{"formula": "regular Hf atom (as a self-trapping site) near the interface of amorphous HfO2 on amorphous InGaZn4O7", "case": "z = 3.4 Å into a-HfO2 (z = 0 at interface 2), bonding neighbors: 6 O", "xc": "HSE06", "remark": "one site in one model; shallow levels aren't counted", "stable charge across the gap of amorphous InGaZn4O7 [e]": 0.00}